Simulation summary

amorphous Ta61Ba39 oxide; r2SCAN with HSE06's shift (remark: a learned potential made the glass); calculated Tauc gap: 5.11 eV; refractive index at 633 nm: 1.922
amorphous Zr21.2Hf15.3O44.4N19; r2SCAN with HSE06's shift (remark: a learned potential made the glass); calculated Tauc gap: 3.50 eV; refractive index at 633 nm: 2.405
amorphous In15.4Sn8.1W7Mg4.6O64.9; r2SCAN with HSE06's shift (remark: a learned potential made the glass); calculated Tauc gap: 3.49 eV; refractive index at 633 nm: 2.043
amorphous Hf55Al26Ba19 oxynitride with 26% N; r2SCAN with HSE06's shift (remark: a learned potential made the glass); calculated Tauc gap: 3.83 eV; refractive index at 633 nm: 2.063
amorphous La22.4Al14.5Hf7O29.7N26.4; r2SCAN with HSE06's shift (remark: a learned potential made the glass); calculated Tauc gap: 3.43 eV; refractive index at 633 nm: 2.258
amorphous arsenic-antimony-tellurium-selenium (6 at.% As, 38 at.% Sb, 20 at.% Te and 36 at.% Se); r2SCAN with HSE06's shift (remark: a learned potential made the glass; this method failed a lab check: Tauc gap, between like materials); calculated Tauc gap: 0.971 eV
amorphous germanium-arsenic-selenium (39 at.% Ge, 23 at.% As and 38 at.% Se); r2SCAN with HSE06's shift (remark: a learned potential made the glass; this method failed a lab check: Tauc gap, between like materials); calculated Tauc gap: 0.881 eV
amorphous Ta12.9La10.9Hf9.2O67; r2SCAN with HSE06's shift (remark: a learned potential made the glass); calculated Tauc gap: 4.98 eV; refractive index at 633 nm: 2.061
amorphous Hf70Ti30 oxide; r2SCAN with HSE06's shift (remark: a learned potential made the glass); calculated Tauc gap: 4.34 eV; refractive index at 633 nm: 2.150
amorphous Si13.2Al12.2P8.5O66; r2SCAN with HSE06's shift (remark: a learned potential made the glass); calculated Tauc gap: 7.02 eV; refractive index at 633 nm: 1.497
amorphous Nb19Ti6.1Al3.4Si2.2O69.3; r2SCAN with HSE06's shift (remark: a learned potential made the glass); calculated Tauc gap: 4.07 eV; refractive index at 633 nm: 2.150
amorphous Al13.4Si13.4B6.9Mg4.6O61.8; r2SCAN with HSE06's shift (remark: a learned potential made the glass); calculated Tauc gap: 6.27 eV; refractive index at 633 nm: 1.567
amorphous germanium-arsenic-tellurium-selenium (25 at.% Ge, 32 at.% As, 28 at.% Te and 15 at.% Se); r2SCAN with HSE06's shift (remark: a learned potential made the glass; this method failed a lab check: Tauc gap, between like materials); calculated Tauc gap: 0.710 eV
amorphous Ta46Hf36Zr18 oxide; r2SCAN with HSE06's shift (remark: a learned potential made the glass); calculated Tauc gap: 4.72 eV; refractive index at 633 nm: 2.148
amorphous Nb22Ta6.6O71.4; r2SCAN with HSE06's shift (remark: a learned potential made the glass); calculated Tauc gap: 4.18 eV
amorphous germanium-arsenic-selenium-sulfur (27 at.% Ge, 23 at.% As, 44 at.% Se and 6 at.% S); r2SCAN with HSE06's shift (remark: a learned potential made the glass; this method failed a lab check: Tauc gap, between like materials); calculated Tauc gap: 1.35 eV
amorphous Zr57Hf28La15 oxide; r2SCAN with HSE06's shift (remark: a learned potential made the glass); calculated Tauc gap: 5.16 eV; refractive index at 633 nm: 2.138
amorphous Hf33Zr3.5Sc2.3O30.6N30.6; r2SCAN with HSE06's shift (remark: a learned potential made the glass); calculated Tauc gap: 3.11 eV; refractive index at 633 nm: 2.516
amorphous Hf16.2Ge8.8Nb5.2Si2.3O67.5; r2SCAN with HSE06's shift (remark: a learned potential made the glass); calculated Tauc gap: 4.62 eV; refractive index at 633 nm: 1.975
amorphous Si75Al19B6 oxynitride with 40% N; r2SCAN with HSE06's shift (remark: a learned potential made the glass); calculated Tauc gap: 5.32 eV; refractive index at 633 nm: 1.736
amorphous La26.6Al10Hf2.5Zr2.5O45.6N12.9; r2SCAN with HSE06's shift (remark: a learned potential made the glass); calculated Tauc gap: 3.71 eV; refractive index at 633 nm: 2.174
amorphous Ge33Sb25Te27S15; r2SCAN with HSE06's shift (remark: a learned potential made the glass; this method failed a lab check: Tauc gap, between like materials); calculated Tauc gap: 0.327 eV
amorphous In46Ge23Sn17Zn14 oxide; r2SCAN with HSE06's shift (remark: a learned potential made the glass); calculated Tauc gap: 2.35 eV; refractive index at 633 nm: 2.035
amorphous Hf12.8Al11.1Ta9.7O66.4; r2SCAN with HSE06's shift (remark: a learned potential made the glass); calculated Tauc gap: 4.99 eV; refractive index at 633 nm: 1.999